Simulation summary

Task: estimate the r2SCAN+rVV10 result for Al,H-codoped monoclinic HfO$_2$ (P21/c) with Al on 6.25% of cation sites and H on 3.12% of anion sites (relaxed lattice parameters and positions (zero stress), one Hf$_{30}$Al$_2$O$_{62}$H$_2$ SQS, no configurational averaging).
Answer: tr(ε^S)/3 (static, relative) 16.9, minimum principal static dielectric constant (clamped, constant strain) 14.1, intermediate principal static dielectric constant at constant strain 17.4 and largest eigenvalue of the static dielectric tensor at fixed strain 19.2

Task: estimate the HSE06 on r2SCAN geometries result for a Zn atom (bonded to 4 O; to 3 O without the defect; 3.91 Å from the defect) at an O vacancy holding two H (charge 0; as two H on metals; the missing O was bonded to 1 Ga and 3 Zn; nearest metals Zn at 1.6 Å, Ga at 2.0 Å, Zn at 2.2 Å, Zn at 2.3 Å and Ga at 3.3 Å) in gallium zinc oxide (amorphous, 1 Ga per 5 Zn) (remark: such values missed their lab check; a learned potential made the glass).
Answer: zinc-67 quadrupolar coupling C_Q -40.9 MHz

Q: What does r2SCAN+rVV10 give for the reaction Ga-O + H2 → Ga-H + H-O of one molecule with one Ga-O bond in vitreous Ga$_2$O$_3$ (one typical bond, r = 1.84 Å, θ(Ga–O–Ga) = 99°/129° to it, nearest neighbors of attacked Ga: 5 O, of leaving O: 3 Ga) (remark: a learned potential made the glass; other bonds change too; reducing the cations instead may be far more favourable; the attacked bond doesn't fully break)?
A: The change in zero-point energy from the isolated gas molecule and empty glass to the transition state is 0.12 eV.

Task: estimate the rev-vdW-DF2 result for an ordered monolayer of the alcohol C4H10O (R-OH → RO* + H*, R = butyl, H* on a surface anion) on pristine ($\bar{1}$11) facet of monoclinic-phase ZrO$_2$ (4.51 molecules/nm², 2 per cell) (remark: this kind of calculation missed its lab check; protons moved, so the layer isn't quite the equation's product).
Answer: monolayer thickness d between the uppermost atoms of the uncoated substrate and of the molecules, neglecting H 5.6 Å